First-principles data

Within HISS+SOC, ordered Hf0.5Zr0.5B2 (space group P6/mmm) is found to have a DOS within ~0.2 eV of EF of 0.091 states/eV per atom. Within HSE, Au2O3 (space group Fdd2) is found to have a calculated band-gap energy of 2.55 eV. the Sc5Si2Te2(1 1 0) surface (space group Cmce) (film thickness 12.9 Å) was studied in GGA-PBEsol, where its DOS within ~0.2 eV of EF equals 1.033 states/eV per atom. Li at the Al position in NiAl2O4 (space group I4_1/amd) (1 of 8 replaced) was studied in GGA-PBEsol, where its DOS within ~0.4 eV of EF equals 0.315 states/eV per atom, its spin polarisation in the vicinity of the Fermi level equals -97.53 %, its net spin magnetisation per cell equals 10 μ_B and its largest local spin magnetic moment μ_spin equals 1.713 μ_B. Within GGA-PBEsol, Ni at the Cr position (next to 2 Cr and 6 V) in V3Cr3Mn2 (space group Pmmm) (1 of 12 replaced) is found to have a ΔE_sub of 0.45 eV. Within r²SCAN, the Co2AgCu(1 0 0) surface (space group I4/mmm) (film thickness 8.9 Å) is found to have a calculated band-gap energy of 0.00 eV. Ti2RuNiGe2 (space group Pmn2_1) was studied in GGA-PBEsol, where its softest optical mode frequency at q = 0 (negative if unstable) equals 92.94 1/cm. Within r2SCAN-L, neutral Ge on the Te site (next to 3 Ag and 3 Sb) in Ag4GeSb3Te8 (space group R-3m) (relative to the pure elements, supercell of 32 atoms) (remark: doubtful: it includes the strain energy of another functional's geometry) is found to have an E_form of 1.00 eV. the WCr3(1 1 0) surface (space group Fm-3m) (film thickness 6.2 Å) was studied in PBEsol+SOC (remark: doubtful), where its workfunction equals 4.95 eV. Within MACE-MPA-0 (machine-learned potential), the CrCo3(0001) surface (space group P6_3/mmc) (film thickness 7.8 Å) is found to have a surface energy per unit area of 2.34 J/m². Within GGA-PBEsol, the BaHAt(1 0 0) surface (space group P4/nmm) (film thickness 14.2 Å) is found to have an EA of 1.67 eV. the TiPt2Cu(1 1 0) surface (space group P4/mmm) (film thickness 11.4 Å) was studied in MACE-MPA-0 (machine-learned potential), where its surface energy per unit area equals 1.43 J/m². ordered TaW0.5Mo0.5Se4 (space group P1) was studied in HSE (remark: doubtful: the cells may differ in a second way, such as a distortion that only some of them made, so their differences needn't come from the stated change), where its DOS within ~0.4 eV of EF equals 0.338 states/eV per atom. AlCo7Si8 (space group P1) (dopants far apart) was studied in r2SCAN+rVV10 (remark: doubtful: it includes the strain energy of another functional's geometry), where its pair interaction energy (negative = attractive) equals 0.361 eV. The (10-10) surface of TiPdAl (space group P63/mmc) (3.8 Å film) was studied in EAM (force field), where its surface energy per unit area equals 1.39 J/m². ordered Cu2Sn0.5Ge0.5Te3 (space group Cm) was studied in r²SCAN, where its DOS within ~0.4 eV of EF equals 0.186 states/eV per atom and its energy relative to the composition-weighted average of Cu2SnTe3 and Cu2GeTe3 in their Cm forms equals 2.662 meV/atom. Within r²SCAN, Zn at the Au position (11-fold site) in MgAu7Al2 (space group Fmmm) (1 of 21 replaced) is found to have a DOS within ~0.4 eV of EF of 0.273 states/eV per atom. tetragonal KNbO3 was studied in HSE, where its calculated largest energy gap near the Fermi level equals 2.956 eV and its calculated energy separation between the highest filled and lowest empty states equals 2.956 eV. Within vdW-DF3-opt1, the ordered Ga0.2Al0.8As0.2Sb0.8(0 1 0) surface (space group Imm2) (film thickness 10.7 Å) is found to have an EA of 4.27 eV. Within HSE, ordered Ag2Si0.75Ge0.25S3 (space group P1) is found to have a formation enthalpy of -0.43 eV atom⁻¹. the Ta8Nb(1 1 0) surface (space group I4/mmm) (film thickness 7.0 Å) was studied in r2SCAN+SOC, where its calculated band-gap energy equals 0.00 eV. FeCo3Si4 (space group R3) was studied in PBEsol+DMFT, where its largest lasting magnetic moment of any d shell in the paramagnetic regime equals 0.365 μ_B and its highest instantaneous on-site magnetic moment of the d electrons equals 1.626 μ_B. Within rMS-RPBEl, the VGe(0 0 1) surface (space group P2_13) (film thickness 9.6 Å) is found to have a workfunction of 4.01 eV. Within r2SCAN+rVV10, the (110) surface of Ca2MgPAs (space group Cmc21) (12.2 Å film) is found to have a surface energy per unit area of 1.26 J/m².